Within DFT (PBE), Li2 Nb1 O6 Ta1 [R3] (biaxial ε∥ = +1.5%, (11-20) plane) is found to have a mean electron mass of 1.04 electron masses.